Task: estimate the DFT (LDA) result for aluminum tantalate [Cm] (50% unlike-species pairs, Cm ordering) (remark: doubtful: it includes the strain energy of another functional's geometry).
Answer: energy relative to the ordered Cmc21 structure -15.10 meV atom⁻¹